Computed values

Q: What does HSE06 give for rhombohedral MgYScHfO6 (R3, No. 146)?
A: The calculated band gap is 6.36 eV.